Computed values

## La2IrSn3 [Cm]
DFT (r2SCAN) results
absorption of a small sphere in water (400 to 700 nm): 15 μm²/μm³
absorption of a small sphere in water (700 to 1350 nm): 4.7 μm²/μm³

## Ca2AgSn2 [P4/mbm, #127]
DFT (r2SCAN) results
absorption of a small sphere in water (400 to 700 nm): 19 μm²/μm³
absorption of a small sphere in water (700 to 1350 nm): 5.1 μm²/μm³

## KAmSe2 [R-3m]
r2SCAN+rVV10 results
absorption of a small sphere in water (400 to 700 nm): 9.0 μm²/μm³
absorption of a small sphere in water (700 to 1350 nm): 2.2 μm²/μm³

## V4FeRu5 [P4/mmm, #123]
DFT (r2SCAN) results
absorption of a small sphere in water (400 to 700 nm): 6.6 μm²/μm³
absorption of a small sphere in water (700 to 1350 nm): 3.6 μm²/μm³

## CeW2Si2C [P4/mmm, #123]
DFT (r2SCAN) results
absorption of a small sphere in water (400 to 700 nm): 12 μm²/μm³
absorption of a small sphere in water (700 to 1350 nm): 5.3 μm²/μm³

## Sc2ZrRh3Ge3 [Amm2, #38]
DFT (r2SCAN) results
absorption of a small sphere in water (400 to 700 nm): 13 μm²/μm³
absorption of a small sphere in water (700 to 1350 nm): 5.6 μm²/μm³

## Y5ZrN6 [C2/m, #12]
DFT (r2SCAN) results
absorption of a small sphere in water (400 to 700 nm): 5.2 μm²/μm³
absorption of a small sphere in water (700 to 1350 nm): 25 μm²/μm³

## Ba2Au2AsP [P-6m2]
r2SCAN+rVV10 results
absorption of a small sphere in water (400 to 700 nm): 13 μm²/μm³
absorption of a small sphere in water (700 to 1350 nm): 3.0 μm²/μm³

## Mg6ZnAl2 [P-62m, #189]
DFT (r2SCAN) results
absorption of a small sphere in water (400 to 700 nm): 6.0 μm²/μm³
absorption of a small sphere in water (700 to 1350 nm): 1.8 μm²/μm³

## NbCoZn2 [F-43m, #216]
DFT (r2SCAN) results
absorption of a small sphere in water (400 to 700 nm): 11 μm²/μm³
absorption of a small sphere in water (700 to 1350 nm): 2.8 μm²/μm³

## MgZr4Rh [P4/mmm, #123]
DFT (r2SCAN) results
absorption of a small sphere in water (400 to 700 nm): 15 μm²/μm³
absorption of a small sphere in water (700 to 1350 nm): 4.2 μm²/μm³

## Sc3NiRu2Ga3 [P-62m, #189]
DFT (r2SCAN) results
absorption of a small sphere in water (400 to 700 nm): 14 μm²/μm³
absorption of a small sphere in water (700 to 1350 nm): 5.6 μm²/μm³